DFT results

1. La2Pd5Ag in I4/mmm: DFT (r2SCAN) interband ε2 (3 eV) 14, interband ε2 (5 eV) 11
2. inverse Heusler Fe2CoGe: DFT (r2SCAN) interband ε2 (3 eV) 15, interband ε2 (5 eV) 6.8
3. V4GeC2 in Cmcm: DFT (r2SCAN) interband ε2 (0.5 eV) 96, interband ε2 (0.75 eV) 43, interband ε2 (1 eV) 36, interband ε2 (1.25 eV) 37, interband ε2 (1.5 eV) 34, interband ε2 (2 eV) 20
4. tetragonal Mg4InSn4 in I4/m: DFT (r2SCAN) interband ε2 (3 eV) 9.0, interband ε2 (5 eV) 1.7
5. monoclinic Y2Rh2Zn in C2/c: DFT (r2SCAN) interband ε2 (0.5 eV) 60, interband ε2 (0.75 eV) 41, interband ε2 (1 eV) 35, interband ε2 (1.25 eV) 26, interband ε2 (1.5 eV) 22, interband ε2 (2 eV) 19
6. CaIrO3 in R-3c: DFT (r2SCAN) interband ε2 (0.5 eV) 22, interband ε2 (0.75 eV) 6.7, interband ε2 (1 eV) 2.6, interband ε2 (1.25 eV) 1.0, interband ε2 (1.5 eV) 0.52, interband ε2 (2 eV) 2.7
7. hexagonal BaY2Ga6 in P6/mmm: DFT (r2SCAN) interband ε2 (0.5 eV) 20, interband ε2 (0.75 eV) 15, interband ε2 (1 eV) 21, interband ε2 (1.25 eV) 14, interband ε2 (1.5 eV) 23, interband ε2 (2 eV) 13
8. orthorhombic CaMg6Ag6 in Immm: DFT (r2SCAN) interband ε2 (0.5 eV) 131, interband ε2 (0.75 eV) 47, interband ε2 (1 eV) 36, interband ε2 (1.25 eV) 21, interband ε2 (1.5 eV) 11, interband ε2 (2 eV) 5.3
9. tetragonal LaIrCuSi2 in I-4m2: DFT (r2SCAN) interband ε2 (0.5 eV) 61, interband ε2 (0.75 eV) 47, interband ε2 (1 eV) 36, interband ε2 (1.25 eV) 22, interband ε2 (1.5 eV) 14, interband ε2 (2 eV) 11
10. rhombohedral Sr2Pt7 in R-3m: DFT (r2SCAN) interband ε2 (3 eV) 10, interband ε2 (5 eV) 5.5
11. BaLaSe2 in P63/mmc: r2SCAN+rVV10 interband ε2 (3 eV) 0.55, interband ε2 (5 eV) 5.6
12. tetragonal Hf2TaPt9 in P4/mmm: DFT (r2SCAN) interband ε2 (0.5 eV) 21, interband ε2 (0.75 eV) 10, interband ε2 (1 eV) 8.6, interband ε2 (1.25 eV) 15, interband ε2 (1.5 eV) 26, interband ε2 (2 eV) 29
13. ZrCu in Pm-3m: DFT (r2SCAN) interband ε2 (3 eV) 9.9, interband ε2 (5 eV) 8.4
14. cubic V6IrSi in Pm-3: DFT (r2SCAN) interband ε2 (3 eV) 18, interband ε2 (5 eV) 11
15. tetragonal Sc2Ru in I4/mmm: DFT (r2SCAN) interband ε2 (3 eV) 16, interband ε2 (5 eV) 10
16. MgRh3B in Pm-3m: DFT (r2SCAN) interband ε2 (3 eV) 15, interband ε2 (5 eV) 4.9
17. rhombohedral Nd2Zn17 in R-3m: DFT (r2SCAN) interband ε2 (0.5 eV) 78, interband ε2 (0.75 eV) 58, interband ε2 (1 eV) 44, interband ε2 (1.25 eV) 33, interband ε2 (1.5 eV) 30, interband ε2 (2 eV) 30
18. ScTiGa2 in P4/mmm: DFT (r2SCAN) interband ε2 (3 eV) 16, interband ε2 (5 eV) 12
19. YMgCu4 in F-43m: DFT (r2SCAN) interband ε2 (0.5 eV) 86, interband ε2 (0.75 eV) 65, interband ε2 (1 eV) 40, interband ε2 (1.25 eV) 42, interband ε2 (1.5 eV) 31, interband ε2 (2 eV) 13
20. orthorhombic MgRuGa2 in Cmcm: DFT (r2SCAN) interband ε2 (3 eV) 14, interband ε2 (5 eV) 12
21. orthorhombic Ti2TaC3 in Pnma: DFT (r2SCAN) interband ε2 (3 eV) 16, interband ε2 (5 eV) 11
22. trigonal Ba7Al13 in P-3m1: DFT (r2SCAN) interband ε2 (3 eV) 14, interband ε2 (5 eV) 4.4
23. rhombohedral AgTi4S8 in R-3m: DFT (r2SCAN) interband ε2 (0.5 eV) 0.96, interband ε2 (0.75 eV) 2.0, interband ε2 (1 eV) 7.0, interband ε2 (1.25 eV) 7.1, interband ε2 (1.5 eV) 8.9, interband ε2 (2 eV) 8.7
24. monoclinic CaCuAg in P2_1/c: DFT (r2SCAN) interband ε2 (0.5 eV) 74, interband ε2 (0.75 eV) 51, interband ε2 (1 eV) 34, interband ε2 (1.25 eV) 23, interband ε2 (1.5 eV) 17, interband ε2 (2 eV) 10
25. rhombohedral Ni3InSnSe2 in R-3m: DFT (r2SCAN) interband ε2 (0.5 eV) 52, interband ε2 (0.75 eV) 36, interband ε2 (1 eV) 15, interband ε2 (1.25 eV) 16, interband ε2 (1.5 eV) 17, interband ε2 (2 eV) 13
26. hexagonal Zr4AlC2Bi in P-6m2: DFT (r2SCAN) interband ε2 (3 eV) 12, interband ε2 (5 eV) 11
27. orthorhombic LaRh in Pnma: DFT (r2SCAN) interband ε2 (0.5 eV) 50, interband ε2 (0.75 eV) 53, interband ε2 (1 eV) 34, interband ε2 (1.25 eV) 31, interband ε2 (1.5 eV) 31, interband ε2 (2 eV) 28
28. Ca2MgAg3Ga4 in P-4m2: DFT (r2SCAN) interband ε2 (3 eV) 7.4, interband ε2 (5 eV) 4.3
29. tetragonal NiRhAs in P4/nmm: DFT (r2SCAN) interband ε2 (0.5 eV) 15, interband ε2 (0.75 eV) 22, interband ε2 (1 eV) 26, interband ε2 (1.25 eV) 31, interband ε2 (1.5 eV) 27, interband ε2 (2 eV) 22
30. C15 LaOs2 in Fd-3m: DFT (r2SCAN) interband ε2 (0.5 eV) 67, interband ε2 (0.75 eV) 57, interband ε2 (1 eV) 60, interband ε2 (1.25 eV) 62, interband ε2 (1.5 eV) 68, interband ε2 (2 eV) 26
31. hexagonal YZr2B6 in P6/mmm: DFT (r2SCAN) interband ε2 (3 eV) 14, interband ε2 (5 eV) 9.1
32. YHg in Pm-3m: DFT (r2SCAN) interband ε2 (3 eV) 12, interband ε2 (5 eV) 6.5